First-principles data

Compound	Symmetry	System	observed	Functional	Remark	Electron band mass [m_e]
antifluorite lithium selenide	-	at 1.5 GPa	-	PBE	-	0.37
rhombohedral Al4C3	R-3m	at 15 GPa	-	PBEsol	-	0.34
sodium azide	R-3m	+3% uniaxial strain along [0001]	-	mBJ	-	2.04
Al2InP2As	P3m1	-	-	LDA	-	0.34
calcite-type zinc carbonate	-	-	-	PBE+D3(BJ)	-	0.69
AlCaSiH	P3m1	-3% biaxial strain in the (0001) plane, other dimensions held	-	revPBE+D3(BJ)	-	0.37
rutile SnO2	P42/mnm	+0.75% biaxial strain in the (001) plane	unstrained SnO2 (P42/mnm): electron mass = 0.3 m_e (density-of-states)	PBEsol	-	0.17
2H-aluminum phosphide	-	-	-	LDA	-	0.32
3C-silicon carbide	F-43m	-2% uniaxial strain along [001]	unstrained SiC (cubic, F-43m): electron mass = 0.345 m_e (average mass at X valley)	PBE	doubtful: the result may have an error that comes from the set-up or the analysis	0.30
anti-CdCl2-type cesium oxide	-	at 4.5 GPa	-	LDA	-	0.50
calcium fluoride	Fm-3m	-3% biaxial strain in the (001) plane	-	PBE+D3(BJ)	-	0.57
zirconia	P4_2/nmc	+3% uniaxial strain along [110], other dimensions held	-	LDA	-	0.71
ringwoodite (magnesium orthosilicate)	-	+2.4% uniaxial strain along [001]	-	WC	-	0.37
calcite lutetium borate	R-3c	-	-	PBE	-	0.47
half-Heusler NiScSb	-	-	-	PBEsol	doubtful: the gap is so narrow that the bands may be inverted	0.80
K4HBr3	Pm-3m	-	-	PBEsol	-	0.78
rock-salt calcium oxide	Fm-3m	-	CaO (phase not stated): electron mass = 0.68 m_e (700 to 800 K, polaron, Hall mobility)	PBEsol	-	0.55
wurtzite boron phosphide	-	at 8 GPa	BP (zincblende, F-43m) at ambient pressure: electron mass = 0.67 m_e (300 K)	GFN1-xTB (tight binding)	doubtful	0.54
ordered Sc0.5In0.5N	P-4m2	-	-	PBE	-	0.26